Q: What does LAK on r2SCAN geometries give for a Zn atom (bonded to 4 O at 1.91 to 2.25 Å) in amorphous InGaZnO4 of low density (4.75 g/cm³) (defect-free, quenched sample 8) (remark: such values missed their lab check; a learned potential made the glass)?
A: The electric quadrupole interaction constant C_Q(⁶⁷Zn) is 33.5 MHz.